Computed values

* F-43m phase of ZnTe with Cl-for-Te substitution at 6.25% of the Te positions (doping level 1.1×10²¹ cm⁻³), periodically repeated neutral impurity, at the pure host's r2SCAN+rVV10 lattice constants, SOC not included: r2SCAN meta-GGA (remark: the same calculation in HSE06 missed its lab check) calculated E_g(doped) − E_g(undoped), taken between host-like band edges -0.255 eV